Simulation summary

Q: What does scalar-relativistic r2SCAN give for a pair of neutral Ag and Au atoms in vacuum (lowest electronic state found, relative to the separate atoms) (remark: not checked against measurements)?
A: The E_int at R = 1.5 Å is 32.82 eV, the E_int at R = 1.6 Å is 20.38 eV, the E_int at R = 1.8 Å is 6.656 eV, the E_int at R = 2 Å is 0.806 eV, the E_int at R = 2.2 Å is -1.482 eV and the E_int at R = 2.4 Å is -2.191 eV.

Q: What does PBEsol ΔSCF on r2SCAN+rVV10 geometries give for a surface Si atom (bonded to 4 Ni and Si, and to O of the adsorbate; 0.1 Å above the adsorbate-free surface's top heavy atom; one of 2 alike) beside intact adsorbed Mo(CO)6 on clean NiSi(010) (Pnma setting, b the shortest axis) (coverage 0.89 per nm²) (remark: its lab check passed, but had no case like this; the thin slab distorts; the surface is metastable, as it has a lower form; at best metastable, as a reacted form is lower; a bond of the surface opens)?
A: The BE(Si 2p3/2) relative to the Fermi edge with single-line experimental calibration is 99.98 eV and the binding energy offset of the silicon 2p3/2 photoemission peak from the substrate's own peak is 0.21 eV.

Q: What does r2SCAN+rVV10 give for the clean α-MoO₃(010) surface with an adsorbed Ru_5 cluster (lowest flat-lying form) (remark: may include a change of the surface itself)?
A: The shortest Ru-Ru distance in the cluster is 2.46 Å, the nearest-neighbor distance to a surface O atom is 1.93 Å, the q_B(cluster) is 3.30 e, the net spin magnetization of the cluster by Hirshfeld partitioning is 4.5 Bohr magnetons and the cluster adhesion energy referenced to the unrelaxed gas-phase cluster in its supported shape (positive means bound) is 10.61 eV.

Task: estimate the PBEsol (partly with r2SCAN force constants) + T-matrix and Boltzmann transport result for a P atom occupying an Al lattice site in alpha-Al₂O₃ (R3̄c) (charge -2, P relaxed off the site, no free-carrier scattering, averaged over directions) (remark: the same calculation in r2SCAN missed its lab check on dopants that give free carriers; the defect's scattering is probably a little low).
Answer: n_defect for a 10% reduction in κ_L at 300 K 2.1e+19 cm⁻³ and n_defect for a 50% reduction in κ_L at 300 K 3.2e+20 cm⁻³

Q: What does harmonic transition-state theory on rev-vdW-DF2 give for splitting of chemisorbed AlH(CH₃)₂Br into adsorbed Al(CH₃)₂Br and a hydrogen adatom on Al-terminated Al₃Ta(110) (remark: this method missed its lab check on barriers)?
A: The 200 °C forward rate constant, log10(k/s⁻¹) is 8.2, the 300 °C forward rate constant, log10(k/s⁻¹) is 8.8, the 400 °C forward rate constant, log10(k/s⁻¹) is 9.2 and the log10(k_rev/s⁻¹) at 300 °C, per site at unit coverages is 9.7.

Q: What does HSE06 + a hydrogenic model with r2SCAN's band mass give for an Y atom occupying a Sr lattice site in cubic SrTiO₃ (remark: the host's gap is unsure; this method missed its lab check)?
A: The charge-state transition level (0/+) referenced to the VBM is 3.33 eV and the charge-state transition level (0/+) under the CBM is 0.00 eV.

Task: estimate the DFT-r2SCAN result for an H atom (neighbours Ga at 1.78 Å (which has 5 O); nearest O at 2.40 and 2.46 Å) with the most spin in its sphere at interstitial H (charge 0; as H on metal; nearest metals Ga at 1.8 Å, Ga at 2.5 Å, Zn at 2.7 Å, Zn at 3.1 Å and Zn at 3.3 Å) in amorphous 1:3:6 indium-gallium-zinc oxide (remark: a learned potential made the glass; this form is never the stable one in HSE06).
Answer: isotropic part of the ¹H hyperfine tensor 903 MHz, ¹H hyperfine coupling tensor principal component (smallest in magnitude) 900 MHz, intermediate-magnitude principal value of the ¹H hyperfine tensor 902 MHz and largest-magnitude principal value of the ¹H hyperfine tensor 908 MHz

Task: estimate the r2SCAN+rVV10 result for the reaction SiMe3(NHSiMe3) → hmds* + H* (by N-H scission, opening one of the surface's Si-O bonds; SiMe3(NHSiMe3) = hexamethyldisilazane) on amorphous SiO₂ film surface with an areal OH density of 4.1/nm² (1.45 nm² cell) (remark: one patch of a glass that a learned potential made; the slab has a lower form).
Answer: d_H-O (new bond, product state) 0.99 Å and d_N-Si (new bond, product state) 1.71 Å

Task: estimate the HISS result for F on O's site in amorphous InGaZnO4 of low density (5.24 g/cm³) (at an O site originally bonded to Ga at 1.82 Å, In at 2.15 Å, In at 2.19 Å) (remark: a learned potential made the glass; not checked against measurements; one site in one model).
Answer: reaction energy ΔE for V_O (charge 0) + ½F₂ → filled site (charge +1) with E_F at the conduction band minimum (negative if favourable) -4.94 eV and reaction energy ΔE for V_O (charge +2) + ½F₂ → filled site (charge +1) with E_F at the conduction band minimum (negative if favourable) -6.31 eV

Q: What does HSE06 ΔSCF on r2SCAN+rVV10 geometries give for a C atom (bonded to 3 F and C) of gaseous trifluoroacetic acid (CF3COOH) (isolated molecule)?
A: The C 1s XPS binding energy on the vacuum scale with single-line experimental calibration is 299.38 eV and the C 1s XPS peak shift in binding energy, referenced to C with 4 bonded H neighbours in CH₄ vapour is 8.54 eV.

Task: estimate the rev-vdW-DF2 with spin-orbit coupling result for a 3-layer stack of GaS in AbbA CaaC AccA stacking (sites lettered from the bottom, anions in capitals) (remark: not checked against measurements).
Answer: layer-projected weight of the conduction band minimum (CBM) on layer 2 from the bottom 41 % and layer-projected weight of the conduction band minimum (CBM) on layer 3 from the bottom 30 %

Task: estimate the DFT-PBEsol result for wurtzite Al₀.₆₇Sc₀.₃₃N doped with Ge (18.8% of cation sites), charge-compensated by cation vacancies (6.25% of cation sites) (stress-free, one quasi-random Al20Sc16Ge9N48 cell) (remark: the same calculation in r2SCAN+rVV10 missed its lab check).
Answer: ordinary component of the high-frequency dielectric tensor, E ⊥ c 5.75 and ε_∞ parallel to c 5.99